{"formula": "Ta5Si3 on ZnO(0001)", "xc": "r2SCAN with HSE06 band edges", "remark": "this method failed its lab check", "n-type Schottky barrier height [eV]": -0.38, "p-type Schottky barrier height [eV]": 2.88}
{"formula": "Co(0001) on PbO(001) (litharge structure)", "xc": "r2SCAN+rVV10 with HSE06 band edges", "n-type Schottky barrier height [eV]": 0.64}
{"formula": "Ir (111) in contact with ZrO2 (001) (baddeleyite type)", "xc": "r2SCAN+rVV10 with HSE06 band edges", "n-type Schottky barrier height [eV]": 1.82}
{"formula": "3C-SiC (110)/NiAs2 interface", "xc": "r2SCAN with HSE06 band edges", "remark": "this method failed its lab check", "n-type Schottky barrier height [eV]": 0.57, "p-type Schottky barrier height [eV]": 1.65}
{"formula": "P-3m1 Sc2C(01-11) on F-43m ScPdSb(110)", "xc": "r2SCAN+rVV10 with HSE06 band edges", "remark": "this method failed a lab check: a barrier's change between two metals on one substrate", "n-type Schottky barrier height [eV]": 0.46, "p-type Schottky barrier height [eV]": -0.06}
{"formula": "TiAl (101) in contact with HfO2 (110) (polar orthorhombic hafnia type)", "xc": "r2SCAN+rVV10 with HSE06 band edges", "n-type Schottky barrier height [eV]": 1.86}
{"formula": "P-3m1 SiTe2(01-11) on I4/mmm SnF4(001)", "xc": "r2SCAN+rVV10 with HSE06 band edges", "remark": "this method failed a lab check: a barrier's change between two metals on one substrate", "n-type Schottky barrier height [eV]": 0.08, "p-type Schottky barrier height [eV]": 5.46}
{"formula": "AlN (10-10)/Gd interface", "xc": "r2SCAN with HSE06 band edges", "remark": "this method failed its lab check; 4f levels left out", "n-type Schottky barrier height [eV]": 2.15, "p-type Schottky barrier height [eV]": 3.45}